Simulation summary

TASK predicts that a neutral missing As atom (VAs) (4-fold site) in tetragonal As3Ni4Y2Zn in P-4m2, No. 115 (30 atoms per supercell) has a D(E) averaged from about 0.4 eV below to about 0.4 eV above EF of 0.559 states/eV per atom.

SG4 gives monoclinic AuPd8Sr3 in C2/m, No. 12 a D(E) averaged from about 0.4 eV below to about 0.4 eV above EF of 0.674 states/eV per atom.

PBEsol predicts that a neutral missing Co atom (VCo) (next to 8 Co, 1 Mo and 3 Ta) in trigonal Co9MoTa2 in P-3m1, No. 164 (36 atoms per supercell) has a D(E) averaged from about 0.4 eV below to about 0.4 eV above EF of 0.983 states/eV per atom.

PBEsol gives Ga-site Sn (SnGa) (next to 4 N) in trigonal AlGa2N2P in P3m1, No. 156 (1 out of 8) a D(E) averaged from about 0.4 eV below to about 0.4 eV above EF of 0.151 states/eV per atom.

r2SCAN gives C-site Ge (GeC) (site 1 of 2) in hexagonal C3InTa4 in P63/mmc, No. 194 (5.56% Ge doping) a D(E) averaged from about 0.4 eV below to about 0.4 eV above EF of 0.283 states/eV per atom.

PBEsol gives a neutral missing Bi atom (VBi) in cubic BiZr in P213, No. 198 (32 atoms per supercell) a D(E) averaged from about 0.4 eV below to about 0.4 eV above EF of 0.631 states/eV per atom.

PBEsol predicts that Pu-site W (WPu) in rock-salt plutonium monobismuthide (1 out of 16) has a D(E) averaged from about 0.4 eV below to about 0.4 eV above EF of 3.633 states/eV per atom, a spin polarization ratio near the Fermi energy of 92.41 % and a max. atomic spin moment ms of 5.044 μ_B.

PBEsol predicts that tetragonal AsNi2PPdRh in P4mm, No. 99 has a D(E) averaged from about 0.4 eV below to about 0.4 eV above EF of 0.473 states/eV per atom, a G_VRH of 35.55 GPa, a Hill Young's modulus EH of 100.8 GPa, a C11 of 220.8 GPa, a C12 of 202.4 GPa and a C13 of 164.2 GPa.

r2SCAN gives a neutral missing Pt atom (VPt) in tetragonal Cu2MnPt in P4/mmm, No. 123 (32 atoms per supercell) a D(E) averaged from about 0.4 eV below to about 0.4 eV above EF of 0.298 states/eV per atom, a spin polarization ratio near the Fermi energy of -17.17 %, a total magnetization of the cell of 36.99 μ_B and a max. atomic spin moment ms of 4.202 μ_B.

HSE06 gives Sn substituting for In in AgInSe2 in R-3m (1 in 7) a D(E) averaged from about 0.4 eV below to about 0.4 eV above EF of 0.092 states/eV per atom.

HSE06 gives neutral antisite Au on the Zn sublattice (AuZn) (site 3 of 3) in orthorhombic Au4Y2Zn5 in Fmmm, No. 69 (33 atoms per supercell) a D(E) averaged from about 0.4 eV below to about 0.4 eV above EF of 0.299 states/eV per atom.

optB88-vdW gives Ba7Al4Ge9 in Fmm2 a D(E) averaged from about 0.4 eV below to about 0.4 eV above EF of 0.345 states/eV per atom.

LDA gives monoclinic Co2Ge4La3 in C2/m, No. 12 a D(E) averaged from about 0.4 eV below to about 0.4 eV above EF of 0.675 states/eV per atom.

r2SCAN gives cubic Co4NbPt in F-43m, No. 216 a D(E) averaged from about 0.4 eV below to about 0.4 eV above EF of 1.005 states/eV per atom, a spin polarization ratio near the Fermi energy of -61.50 % and a max. atomic spin moment ms of 1.889 μ_B.

HSE06 gives Ta-site Sn (SnTa) (site 1 of 2) in tetragonal C4HfMoTa2 in I-4m2, No. 119 (25% Sn doping) a D(E) averaged from about 0.4 eV below to about 0.4 eV above EF of 0.246 states/eV per atom.

BEEF-vdW gives neutral antisite Fe on the Zn sublattice (FeZn) (next to 4 Ni and 8 Zn) in tetragonal FeNiZn2 in P4mm, No. 99 (32 atoms per supercell) a D(E) averaged from about 0.4 eV below to about 0.4 eV above EF of 0.608 states/eV per atom, a spin polarization ratio near the Fermi energy of -30.57 % and a max. atomic spin moment ms of 2.404 μ_B.

vdW-DF-cx gives Fe-site Pd (PdFe) in awaruite (FeNi3) (1 out of 8) a D(E) averaged from about 0.4 eV below to about 0.4 eV above EF of 0.952 states/eV per atom, a spin polarization ratio near the Fermi energy of -52.54 %, a total magnetization of the cell of 34.09 μ_B and a max. atomic spin moment ms of 2.899 μ_B.

r2SCAN gives a neutral N vacancy (next to 6 Ta) in Ta2WCN2 in P3m1 (24-atom cell) a D(E) averaged from about 0.4 eV below to about 0.4 eV above EF of 0.230 states/eV per atom.

PBEsol gives Hg-site Ag (AgHg) in orthorhombic EuHgS4Sn in Ama2, No. 40 (1 out of 4) a D(E) averaged from about 0.4 eV below to about 0.4 eV above EF of 1.286 states/eV per atom, a spin polarization ratio near the Fermi energy of 99.65 %, a total magnetization of the cell of 27 μ_B and a max. atomic spin moment ms of 6.673 μ_B.

HSE06 gives Ge-site Zn (ZnGe) in hexagonal BCo6Ge2 in P-62m, No. 189 (1 out of 6) (remark: doubtful: the cells may be in different spin or electronic states, so their differences needn't come from the stated change) a D(E) averaged from about 0.4 eV below to about 0.4 eV above EF of 0.238 states/eV per atom, a spin polarization ratio near the Fermi energy of -24.73 %, a total magnetization of the cell of 27.57 μ_B and a max. atomic spin moment ms of 1.763 μ_B.

r²SCAN+rVV10 predicts that Cu-site Mn (MnCu) in tetragonal CuMo4NbPt2 in P-4m2, No. 115 (1 out of 4) has a D(E) averaged from about 0.4 eV below to about 0.4 eV above EF of 0.757 states/eV per atom, a spin polarization ratio near the Fermi energy of -1.81 %, a total magnetization of the cell of 3.102 μ_B and a max. atomic spin moment ms of 3.202 μ_B.

HSE06 gives orthorhombic Al3Ti2Zr2 in Cmmm, No. 65 a D(E) averaged from about 0.4 eV below to about 0.4 eV above EF of 0.450 states/eV per atom.

PBEsol predicts that Hf substituting for Ta (8-fold site) in Ta2NbW4 in Cm (1 in 8) has a D(E) averaged from about 0.4 eV below to about 0.4 eV above EF of 0.692 states/eV per atom.

optB86b-vdW gives Au-site Ni (NiAu) in orthorhombic AgAu2Sr5 in Fmmm, No. 69 (1 out of 8) a D(E) averaged from about 0.4 eV below to about 0.4 eV above EF of 0.645 states/eV per atom.